CoNiSi₄ [No. 166], +2% equibiaxial strain in (101̄0)
functional: PBEsol
V/N: 13 Å3/atom

O₆Pb₂TiZr [No. 107], -2.4% equibiaxial strain in (001)
functional: PBEsol
strain energy: 9.320 meV atom⁻¹
mean in-plane stress (negative in compression): -3.850 GPa

Hg6PAs [P-6m2]
functional: PET-OMAD-S (machine-learned potential)
lowest optical phonon frequency at Γ (imaginary shown as negative): -105.7 cm⁻¹

ordered Si₂.₅Ge₀.₅C₂ [No. 44], -1.5% equibiaxial strain in (001)
functional: PET-OMat-S (machine-learned potential)
strain energy: 5.350 meV atom⁻¹
mean in-plane stress (negative in compression): -4.889 GPa